crystal & method & remark & result \\
\hline
α-cristobalite SiO2(101) with 4.9 single silanols per nm² & HSE06//r²SCAN+rVV10 & a thin slab's edges, which may be those of its other face & VBM energy with respect to the vacuum level -9.17 eV; E_CBM − E_vac -1.40 eV \\
Si(111), with one H on each top Si atom & r²SCAN+rVV10 & a thin slab's edges, which may be those of its other face & VBM energy with respect to the vacuum level -4.92 eV; E_CBM − E_vac -3.63 eV \\
bare AlN(10-10) & r²SCAN+rVV10 & a thin slab's edges, which may be those of its other face & VBM energy with respect to the vacuum level -5.82 eV; E_CBM − E_vac -2.67 eV \\
GaN(0001), with OH on three in four of the top Ga atoms and H2O on the rest & HSE06//r²SCAN+rVV10 & the slab has an unscreened polarization field; the surface is metastable, as it has a lower form; a thin slab's edges, which may be those of its other face & VBM energy with respect to the vacuum level -7.14 eV; E_CBM − E_vac -3.72 eV \\
free-standing monolayer arsenene (buckled honeycomb) & dielectric-dependent range-separated hybrid r²SCAN & such values missed their lab check & absolute VBM energy (vacuum level = 0) -6.29 eV \\
Si0.5Ge0.5(100)-(2×1), with one H on each dimer atom & r²SCAN+rVV10 & one random arrangement of the alloy; a thin slab's edges, which may be those of its other face & VBM energy with respect to the vacuum level -5.02 eV; E_CBM − E_vac -3.57 eV \\
free-standing monolayer 2H-WSe2 & rev-vdW-DF2 & such values missed their lab check & absolute VBM energy (vacuum level = 0) -5.31 eV \\
β-Si3N4(0001) with 6.0 Cl and 6.0 NH per nm² & r²SCAN+rVV10 & a thin slab's edges, which may be those of its other face & VBM energy with respect to the vacuum level -6.46 eV \\